tetragonal LiNaS (P4/nmm) was studied in DD-RSH-CAM, where its computed smallest vertical gap relative to the band gap E_g, both from DD-RSH-CAM equals 0.00 eV.
trigonal RbSeO2F (P31) was studied in DD-RSH-CAM with spin-orbit coupling, where its computed smallest vertical gap relative to the band gap E_g, both from DD-RSH-CAM equals 0.00 eV.